Computed values

the S-decorated Σ13 [001](320) symmetrical tilt boundary in fcc copper (segregant areal density 1.45 nm^-2) was studied in r2SCAN (remark: this method missed its lab check), where its min. E_seg, E(most stable segregation site) − E(most stable site in bulk Cu) equals -0.88 eV.